DFT results

Bi₄Sb₂SeTe₈ (space group P3m1, no. 156), neutral Bi vacancy (site 2 of 4), 45 atoms/cell | vdW-DF-cx (remark: doubtful: the moment doesn't fit the electron count, so bands are partly filled on this k-mesh) | total spin moment per cell: 1.189 Bohr magnetons | maximum local spin moment: 0.197 Bohr magnetons
D019 Co₃Mo, Co-site Pb, substituted fraction x = 1/18 | PET-OMat-S (machine-learned potential) | substitutional energy: 3.11 eV